First-principles data

Compound; Space group; System; Functional; Result; expt.
AcBO3; #11; -; HSE06 hybrid DFT; theoretical least direct gap 6.40 eV; -
Pt2CuAl(111) surface; #139; -; r²SCAN+rVV10; surface energy 2.3 J/m2; -
RbCuBeTe2; I-4m2; -; r²SCAN+rVV10; "density 5.29 g/cm³; energy above competing phases 51 meV/atom; cohesive energy 3.33 eV/atom"; -
wurtzite ZnO; P63mc; -; r2SCAN meta-GGA; energy of formation -1.6 eV/atom; formation enthalpy -348 kJ/mol (zincite, 298 K)
Sc2Co3Al9(010) surface; #15; NM calculation; r2SCAN meta-GGA; work function 3.5 eV; -
Lu2BiO2; #164; -; r²SCAN+rVV10; volume 18 Å³/atom; -
La3Cu3Bi4; #220; -; HSEsol; energy of formation -0.8 eV/atom; -
GeTa2MoO7(AsO4)2; #13; -; r²SCAN+D4; volume 12 Å³/atom; -